Simulation summary

ordered Hf₀.₈₇₅Zr₀.₁₂₅O₂ (space group I4̄m2), conduction-band electrons; HSE06+SOC; highest power factor over relaxation time (300 K): 8.6 ×10¹⁰ W/(m K² s); highest power factor over relaxation time (600 K): 19 ×10¹⁰ W/(m K² s); highest power factor over relaxation time (900 K): 24 ×10¹⁰ W/(m K² s)
Ca₅Mo₂N₇ (space group P1̄), holes; r2SCAN+SOC (remark: The undoped crystal's own electrons and holes change the coefficient by 10 μV/K or more up to 10¹⁸ per cm³ at 900 K, and the second set's often at heavier doping and lower temperature too. Those values hang on the gap, and on giving electrons and holes the same relaxation time. r2SCAN usually makes a gap too narrow. HSE06 gives these bands a gap of 2.20 eV; The holes are so heavy that they may hop rather than move in bands, which the calculation assumes); highest power factor over relaxation time (300 K): 5.3 ×10¹⁰ W/(m K² s); highest power factor over relaxation time (600 K): 4.9 ×10¹⁰ W/(m K² s); highest power factor over relaxation time (900 K): 3.9 ×10¹⁰ W/(m K² s)